First-principles data

Compound & Symmetry & Functional & Result & experiment \\
\hline
Cs3Y2USe6 & C2/m & r²SCAN+rVV10 & density of states effective mass for electrons 0.88 m_e; conduction band effective density of states N$_{c}$ at 300 K 2.1e+19 cm⁻³; gap to the next-higher conduction band in the same spin channel 0.01 eV; hole eff. mass 23 m_e; density of states effective mass of holes 12 m_e; VB effective density of states at 300 K 1.1e+21 cm⁻³ & - \\
triclinic FeY$_{6}$Br$_{10}$ & No. 2 & r²SCAN+rVV10 & density of states effective mass for electrons 2.1 m_e; conduction band effective density of states N$_{c}$ at 300 K 7.5e+19 cm⁻³; gap to the next-higher conduction band in the same spin channel 0.17 eV; energy distance to the bottom of the conduction band of opposite spin 0.79 eV; hole eff. mass 5.9 m_e; density of states effective mass of holes 3.7 m_e & - \\
rhombohedral NpNa$_{2}$CsF$_{6}$ & No. 146 & r²SCAN & density of states effective mass for electrons 17 m_e; conduction band effective density of states N$_{c}$ at 300 K 1.8e+21 cm⁻³; gap to the next-higher conduction band in the same spin channel 0.16 eV; energy distance to the bottom of the conduction band of opposite spin 0.18 eV; density of states effective mass of holes 14 m_e; VB effective density of states at 300 K 1.3e+21 cm⁻³ & - \\
monoclinic Np$_{3}$MgK$_{2}$O$_{12}$ & No. 12 & r²SCAN & density of states effective mass for electrons 28 m_e; conduction band effective density of states N$_{c}$ at 300 K 3.7e+21 cm⁻³; gap to the next-higher conduction band in the same spin channel 0.00 eV; energy distance to the bottom of the conduction band of opposite spin 0.01 eV; density of states effective mass of holes 22 m_e; VB effective density of states at 300 K 2.5e+21 cm⁻³ & - \\
LiZnBO3 & P-1 & r²SCAN & density of states effective mass for electrons 0.50 m_e; conduction band effective density of states N$_{c}$ at 300 K 8.9e+18 cm⁻³; ΔE to next CB 2.37 eV; hole eff. mass 3.0 m_e; density of states effective mass of holes 8.6 m_e; VB effective density of states at 300 K 6.4e+20 cm⁻³ & - \\
monoclinic NiCaF$_{5}$ & No. 14 & r²SCAN+U & density of states effective mass for electrons 12 m_e; conduction band effective density of states N$_{c}$ at 300 K 9.9e+20 cm⁻³; gap to the next-higher conduction band in the same spin channel 0.04 eV; hole eff. mass 3.6 m_e; density of states effective mass of holes 9.6 m_e; VB effective density of states at 300 K 7.5e+20 cm⁻³ & - \\
monoclinic strontium hafnium sulfide (SrHfS$_{3}$) & No. 11 & r²SCAN & density of states effective mass for electrons 0.84 m_e; conduction band effective density of states N$_{c}$ at 300 K 1.9e+19 cm⁻³; ΔE to next CB 0.34 eV; hole eff. mass 1.0 m_e; density of states effective mass of holes 1.7 m_e; VB effective density of states at 300 K 5.7e+19 cm⁻³ & - \\
cubic MnMg$_{3}$K$_{4}$F$_{12}$ & No. 229 & r²SCAN+U & density of states effective mass for electrons 0.34 m_e; conduction band effective density of states N$_{c}$ at 300 K 4.9e+18 cm⁻³; gap to the next-higher conduction band in the same spin channel 2.94 eV; energy distance to the bottom of the conduction band of opposite spin 0.27 eV; hole eff. mass 48 m_e; density of states effective mass of holes 25 m_e & - \\
AlH3 & Fd-3m & r²SCAN & density of states effective mass for electrons 2.0 m_e; conduction band effective density of states N$_{c}$ at 300 K 7.3e+19 cm⁻³; ΔE to next CB 0.00 eV; hole eff. mass 0.80 m_e; density of states effective mass of holes 1.4 m_e; VB effective density of states at 300 K 4.1e+19 cm⁻³ & - \\
Ag2MgSnTe4 & I-42m & r²SCAN+rVV10 & density of states effective mass for electrons 0.10 m_e; conduction band effective density of states N$_{c}$ at 300 K 8e+17 cm⁻³; ΔE to next CB 1.47 eV; hole eff. mass 0.51 m_e; density of states effective mass of holes 1.1 m_e; VB effective density of states at 300 K 3.1e+19 cm⁻³ & - \\
cubic PaHoBa$_{2}$O$_{6}$ & No. 225 & r²SCAN & density of states effective mass for electrons 42 m_e; conduction band effective density of states N$_{c}$ at 300 K 6.9e+21 cm⁻³; ΔE to next CB 0.53 eV; hole eff. mass 1.0 m_e; density of states effective mass of holes 12 m_e; VB effective density of states at 300 K 1e+21 cm⁻³ & - \\
monoclinic C$_{7}$H$_{5}$ONS & No. 4 & r²SCAN+rVV10 & density of states effective mass for electrons 4.8 m_e; conduction band effective density of states N$_{c}$ at 300 K 2.6e+20 cm⁻³; ΔE to next CB 0.00 eV; hole eff. mass 6.6 m_e; density of states effective mass of holes 11 m_e; VB effective density of states at 300 K 8.8e+20 cm⁻³ & - \\
Li5TcN4 & Pmmn & r²SCAN & density of states effective mass for electrons 1.8 m_e; conduction band effective density of states N$_{c}$ at 300 K 6.2e+19 cm⁻³; ΔE to next CB 0.21 eV; hole eff. mass 2.2 m_e; density of states effective mass of holes 2.7 m_e; VB effective density of states at 300 K 1.1e+20 cm⁻³ & - \\
orthorhombic Rb$_{2}$H$_{2}$Cl$_{3}$F & No. 42 & r²SCAN & density of states effective mass for electrons 0.47 m_e; conduction band effective density of states N$_{c}$ at 300 K 8e+18 cm⁻³; ΔE to next CB 1.54 eV; hole eff. mass 1.7 m_e; density of states effective mass of holes 3.8 m_e; VB effective density of states at 300 K 1.9e+20 cm⁻³ & - \\
monoclinic Ca$_{3}$Ge$_{2}$P$_{4}$ & No. 14 & r²SCAN & density of states effective mass for electrons 1.2 m_e; conduction band effective density of states N$_{c}$ at 300 K 3.5e+19 cm⁻³; ΔE to next CB 0.00 eV; hole eff. mass 0.68 m_e; density of states effective mass of holes 0.73 m_e; VB effective density of states at 300 K 1.6e+19 cm⁻³ & - \\
C11H16O8 & P21 & r²SCAN+rVV10 & density of states effective mass for electrons 9.7 m_e; conduction band effective density of states N$_{c}$ at 300 K 7.6e+20 cm⁻³; ΔE to next CB 0.00 eV; hole eff. mass 6.8 m_e; density of states effective mass of holes 5.1 m_e; VB effective density of states at 300 K 2.9e+20 cm⁻³ & - \\
elemental silicon (Si) & - & r²SCAN & density of states effective mass for electrons 1.1 m_e; conduction band effective density of states N$_{c}$ at 300 K 2.9e+19 cm⁻³; ΔE to next CB 0.13 eV; hole eff. mass 0.30 m_e; density of states effective mass of holes 1.2 m_e; VB effective density of states at 300 K 3.1e+19 cm⁻³ & hole mass 0.5 m_e (density-of-states) \\
triclinic vanadia (V$_{2}$O$_{5}$) & No. 2 & r²SCAN & density of states effective mass for electrons 4.7 m_e; conduction band effective density of states N$_{c}$ at 300 K 2.6e+20 cm⁻³; ΔE to next CB 0.13 eV; hole eff. mass 3.9 m_e; density of states effective mass of holes 6.1 m_e; VB effective density of states at 300 K 3.8e+20 cm⁻³ & - \\
Eu3Gd(PO4)4 & Cm & r²SCAN & density of states effective mass for electrons 18 m_e; conduction band effective density of states N$_{c}$ at 300 K 2e+21 cm⁻³; gap to the next-higher conduction band in the same spin channel 0.00 eV; energy distance to the bottom of the conduction band of opposite spin 3.84 eV; hole eff. mass 31 m_e; density of states effective mass of holes 9.7 m_e & - \\
tetragonal MoPaGaO$_{6}$ & No. 102 & r²SCAN & density of states effective mass for electrons 18 m_e; conduction band effective density of states N$_{c}$ at 300 K 1.9e+21 cm⁻³; ΔE to next CB 0.00 eV; hole eff. mass 2.7 m_e; density of states effective mass of holes 2.6 m_e; VB effective density of states at 300 K 1e+20 cm⁻³ & - \\
LaHfTa3O11 & C2 & r²SCAN & density of states effective mass for electrons 8.5 m_e; conduction band effective density of states N$_{c}$ at 300 K 6.3e+20 cm⁻³; ΔE to next CB 0.04 eV; hole eff. mass 2.0 m_e; density of states effective mass of holes 2.1 m_e; VB effective density of states at 300 K 7.4e+19 cm⁻³ & - \\
triclinic C$_{12}$H$_{20}$Cl$_{8}$N$_{2}$Ni$_{3}$O$_{2}$ & No. 2 & r²SCAN+rVV10 & density of states effective mass for electrons 10 m_e; conduction band effective density of states N$_{c}$ at 300 K 8.4e+20 cm⁻³; gap to the next-higher conduction band in the same spin channel 0.11 eV; hole eff. mass 44 m_e; density of states effective mass of holes 12 m_e; VB effective density of states at 300 K 1.1e+21 cm⁻³ & - \\
monoclinic V$_{2}$LiCs$_{3}$Cl$_{9}$ & No. 12 & r²SCAN+U+rVV10 & density of states effective mass for electrons 9.4 m_e; conduction band effective density of states N$_{c}$ at 300 K 7.2e+20 cm⁻³; gap to the next-higher conduction band in the same spin channel 1.96 eV; hole eff. mass 10 m_e; density of states effective mass of holes 7.3 m_e; VB effective density of states at 300 K 4.9e+20 cm⁻³ & - \\
tetragonal MnRb$_{2}$SbF$_{6}$ & No. 139 & r²SCAN+U & density of states effective mass for electrons 9.8 m_e; conduction band effective density of states N$_{c}$ at 300 K 7.6e+20 cm⁻³; gap to the next-higher conduction band in the same spin channel 1.20 eV; hole eff. mass 7.9 m_e; density of states effective mass of holes 12 m_e; VB effective density of states at 300 K 1.1e+21 cm⁻³ & - \\
orthorhombic LiK$_{2}$CsBr$_{4}$ & No. 63 & r²SCAN+rVV10 & density of states effective mass for electrons 0.39 m_e; conduction band effective density of states N$_{c}$ at 300 K 6.1e+18 cm⁻³; ΔE to next CB 0.64 eV; hole eff. mass 4.6 m_e; density of states effective mass of holes 7.3 m_e; VB effective density of states at 300 K 4.9e+20 cm⁻³ & - \\
Ni2PdTiO6 & R3 & r²SCAN+U & density of states effective mass for electrons 7.9 m_e; conduction band effective density of states N$_{c}$ at 300 K 5.6e+20 cm⁻³; gap to the next-higher conduction band in the same spin channel 0.00 eV; energy distance to the bottom of the conduction band of opposite spin 0.00 eV; hole eff. mass 5.5 m_e; density of states effective mass of holes 9.7 m_e & - \\
TiV(PO4)2 & P1 & r²SCAN+U & density of states effective mass for electrons 11 m_e; conduction band effective density of states N$_{c}$ at 300 K 8.9e+20 cm⁻³; gap to the next-higher conduction band in the same spin channel 0.01 eV; energy distance to the bottom of the conduction band of opposite spin 0.13 eV; density of states effective mass of holes 13 m_e; VB effective density of states at 300 K 1.2e+21 cm⁻³ & - \\
monoclinic UCa$_{3}$Na$_{2}$S$_{6}$ & No. 12 & r²SCAN & density of states effective mass for electrons 6.3 m_e; conduction band effective density of states N$_{c}$ at 300 K 3.9e+20 cm⁻³; gap to the next-higher conduction band in the same spin channel 0.06 eV; hole eff. mass 12 m_e; density of states effective mass of holes 9.3 m_e; VB effective density of states at 300 K 7.1e+20 cm⁻³ & - \\
monoclinic TlRbCs$_{2}$F$_{4}$ & No. 10 & r²SCAN & density of states effective mass for electrons 0.71 m_e; conduction band effective density of states N$_{c}$ at 300 K 1.5e+19 cm⁻³; ΔE to next CB 0.79 eV; hole eff. mass 2.9 m_e; density of states effective mass of holes 3.6 m_e; VB effective density of states at 300 K 1.7e+20 cm⁻³ & - \\
tetragonal TcBiBa$_{2}$O$_{6}$ & No. 87 & r²SCAN & density of states effective mass for electrons 4.4 m_e; conduction band effective density of states N$_{c}$ at 300 K 2.3e+20 cm⁻³; gap to the next-higher conduction band in the same spin channel 0.76 eV; hole eff. mass 6.2 m_e; density of states effective mass of holes 12 m_e; VB effective density of states at 300 K 1.1e+21 cm⁻³ & - \\
Mn(BH4)2 & I41/acd & r²SCAN & density of states effective mass for electrons 2.5 m_e; conduction band effective density of states N$_{c}$ at 300 K 9.8e+19 cm⁻³; gap to the next-higher conduction band in the same spin channel 0.32 eV; hole eff. mass 7.4 m_e; density of states effective mass of holes 5.4 m_e; VB effective density of states at 300 K 3.1e+20 cm⁻³ & - \\
tetragonal Ca$_{2}$RbCs$_{2}$Cl$_{7}$ & No. 139 & r²SCAN+rVV10 & density of states effective mass for electrons 0.45 m_e; conduction band effective density of states N$_{c}$ at 300 K 7.6e+18 cm⁻³; ΔE to next CB 0.25 eV; hole eff. mass 6.2 m_e; density of states effective mass of holes 11 m_e; VB effective density of states at 300 K 9.2e+20 cm⁻³ & - \\